Calculations on CsCl-type PdZn with PET-MAD-S 1.6 (machine-learned potential) (remark: without LO-TO splitting) yield a highest optical phonon frequency at Γ of 190 cm-1.
With PET-OMAD-S (machine-learned potential), we obtain for monoclinic Hg$_6$TeS$_2$Se$_3$ [C2, #5] (remark: without LO-TO splitting) a highest optical phonon frequency at Γ of 253 cm-1.
Calculations on trigonal Li$_2$F [P$\bar{3}$m1, #164] (at the lattice parameters of Ag$_2$F) with PBE+SOC (remark: without LO-TO splitting) yield a highest optical phonon frequency at Γ of 417 cm-1.
With MACE-MPA-0 (machine-learned potential), we obtain for CuPt-type In$_{0.5}$Ga$_{0.5}$As (remark: without LO-TO splitting) a highest optical phonon frequency at Γ of 238 cm-1.
With RPBE, we obtain for a 2D sheet of MoS$_2$ (remark: without LO-TO splitting) a highest optical phonon frequency at Γ of 449 cm-1.
Calculations on orthorhombic BiPb$_2$NbO$_6$ [Amm2, #38] with MACE-MPA-0 (machine-learned potential) (remark: without LO-TO splitting) yield a highest optical phonon frequency at Γ of 755 cm-1.
With DFT (LDA), we obtain for cubic TiSi [Fm$\bar{3}$m, #225] (remark: without LO-TO splitting) a highest optical phonon frequency at Γ of 420 cm-1.
With PET-MAD-S 1.6 (machine-learned potential), we obtain for rhombohedral B$_5$N$_3$P$_2$ [R3m, #160] (remark: without LO-TO splitting) a highest optical phonon frequency at Γ of 1162 cm-1.
With DFT-PBE, we obtain for cubic ordered PbSe$_{0.75}$S$_{0.25}$ [Pm$\bar{3}$m, #221] (remark: without LO-TO splitting) a highest optical phonon frequency at Γ of 88 cm-1.
Calculations on orthorhombic GeSi$_5$ [Imm2, #44] (at a pressure of 4 GPa) with GFN1-xTB (tight binding) (remark: without LO-TO splitting) yield a highest optical phonon frequency at Γ of 475 cm-1.
Calculations on trigonal SiMoN$_2$ [P3m1, #156] with PET-OMat-S (machine-learned potential) (remark: without LO-TO splitting) yield a highest optical phonon frequency at Γ of 948 cm-1.
With DFT-r2SCAN, we obtain for a 2D sheet of HfSe$_3$ (remark: without LO-TO splitting) a highest optical phonon frequency at Γ of 304 cm-1.